Calculated properties

At the r2SCAN on r2SCAN+rVV10 geometries level, intact adsorbed GaMe3 on Si3N4 (amorphous, 4.3 NH2 + 4.3 NH per nm²) (coverage 0.86 per nm²) (remark: one small patch, and a learned potential made the glass; the surface is metastable, as it has a lower form) shows a shift of the vacuum level by the adsorbate (relative to the adsorbate-free surface) of 0.80 eV.
At the r2SCAN on r2SCAN+rVV10 geometries level, intact adsorbed HCOOH on bare Si(100) in the p(2×2) buckled-dimer reconstruction (coverage 0.85 per nm²) (remark: at best metastable, as a reacted form is lower) shows a shift of the vacuum level by the adsorbate (relative to the adsorbate-free surface) of 0.30 eV.
According to r2SCAN on r2SCAN+rVV10 geometries, reacted ClF3 (split into ClFO (with O from the slab, with no bond to the surface) and 2 × F (on Si)) on dried amorphous SiO2, with strained, exposed Si and 1.4 free OH per nm² (coverage 0.69 per nm²) (remark: one small patch, and a learned potential made the glass; the surface is metastable, as it has a lower form; other products may be lower) has a shift of the vacuum level by the adsorbate (relative to the adsorbate-free surface) of -0.26 eV.
At the r2SCAN on r2SCAN+rVV10 geometries level, the adsorbed product of the step HfCl3* → HfCl2* + Cl* (earlier: HfCl4 dissociates at its bond to Cl) on bare m-HfO2(-111) surface (coverage 0.76 per nm²) (remark: the product may have lower forms) shows a shift of the vacuum level by the adsorbate (relative to the adsorbate-free surface) of 1.07 eV.